Calculated properties

Q: What does DD-PBE0 on HSE06 geometries give for the (N_O–Cu_i) defect complex in alpha-Al2O3 (R-3c) (charge +1, spin 1/2, about C1 symmetry, nucleus: O with 4 Al at 1.89 to 2.06 Å and 1 Cu at 2.03 Å, 2.03 Å from the atom with the most spin)?
A: The ¹⁷O Fermi contact term is -20.9 MHz, the ¹⁷O anisotropic hfi parameter (A∥ − a)/2 is -7.22 MHz, the ¹⁷O quadrupole coupling constant is 1.79 MHz and the N↑ − N↓ in the atom's Voronoi cell is 0.034 electrons.

Q: What does r²SCAN+rVV10 give for the reaction Se-Se + H2 → Se-H + H-Se of one molecule with one Se-Se bond in glassy GeSe2 (at one 2.41 Å bond picked for a low transition state, with the attacked Se bonded to 1 Ge and 1 Se, and the leaving Se to 1 Se and 1 Ge at an angle of 96° to the bond, with the molecule beside it, before it reacts) (remark: a learned potential made the glass)?
A: The internuclear distance r(Se–Se), attacked atom to leaving atom is 2.41 angstrom, the Se(attacked)–H(attacking, from the molecule) distance is 2.71 angstrom, the distance between the molecule's attacking and transferred hydrogen atoms is 0.74 angstrom and the Se···H distance (leaving atom to transferred atom) is 3.17 angstrom.

Task: estimate the r²SCAN result for tetragonal (P42/nmc) HfO2 with C on 3.12% of the anion sites and compensating vacancies on 3.12% of the O sites (stress-free, Hf32C2O60 cell) (remark: the same calculation in r2SCAN+rVV10 missed its lab check; the tetragonal cell is distorted, and is tetragonal only on average).
Answer: E − E_Pca2_1 -16.2 meV per formula unit

Task: estimate the r²SCAN+rVV10 result for a bilayer of H-MoSeTe (Se-Mo-Te from the bottom) in AbA BaB stacking (site order: bottom to top, uppercase = anion) (remark: not checked against measurements).
Answer: potential step (top vacuum minus bottom vacuum) 1442.1 mV and interlayer electron transfer (bottom to top) 4.38 ×10¹² cm⁻²